Calculations on ZrRb2ClI5 [I4mm] with HSE06 yield an enthalpy of formation of -1.56 eV atom⁻¹. Calculations on AgCd2InSe4 [Cm] with HSE06 yield an enthalpy of formation of -0.64 eV atom⁻¹. Calculations on ordered Ba2.5Ca0.5GaO [I4/mmm] with r²SCAN yield an enthalpy of formation of -1.31 eV atom⁻¹. With r²SCAN, we obtain for InTi2O [P63/mmc] an enthalpy of formation of -1.44 eV atom⁻¹. Calculations on Pd2YCa [P4/mmm] with r²SCAN yield an enthalpy of formation of -0.82 eV atom⁻¹. With HSE06, we obtain for In2Cu2Sb [P-3m1] an enthalpy of formation of 0.06 eV atom⁻¹. Calculations on Hf2YN3 [P-3m1] with LDA (remark: doubtful: it includes the strain energy of another functional's geometry) yield an enthalpy of formation of -2.15 eV atom⁻¹. Calculations on Ga3B2Sb5 [R3m] with GGA-PBEsol yield an enthalpy of formation of 0.22 eV atom⁻¹. Calculations on ordered In0.25Al0.75P0.5Sb0.5 [Cm] with HSE06 yield an enthalpy of formation of -0.36 eV atom⁻¹. With PET-OMat-S (machine-learned potential), we obtain for Ti2CSb [R-3m] an enthalpy of formation of -0.68 eV atom⁻¹. Calculations on LuSeF [Cmcm] with PET-MAD-S 1.6 (machine-learned potential) yield an enthalpy of formation of -3.11 eV atom⁻¹. Calculations on Pb4CaSe5 [I4/m] with r²SCAN yield an enthalpy of formation of -1.00 eV atom⁻¹. With HSE06, we obtain for Hg2Mn2MgTe5 [Imm2] (remark: not the ground state) an enthalpy of formation of -0.60 eV atom⁻¹. Calculations on GaInCuAuTe4 [I-4] with vdW-DF-cx yield an enthalpy of formation of -0.10 eV atom⁻¹. Calculations on Sn3CdPb2S6 [C2/m] with PET-MAD-S 1.6 (machine-learned potential) yield an enthalpy of formation of -0.56 eV atom⁻¹. With LDA, we obtain for Al2Cu2NiRhNb2 [P-4m2] an enthalpy of formation of -0.37 eV atom⁻¹.